First-principles data

Task: estimate the r²SCAN result for the TlCNS (010) surface (Pbcm, No. 57) (6.7 Å film).
Answer: electron affinity 3.39 eV

Task: estimate the HISS result for barium zinc oxide (Pna21, No. 33).
Answer: calculated smallest direct gap 4.643 eV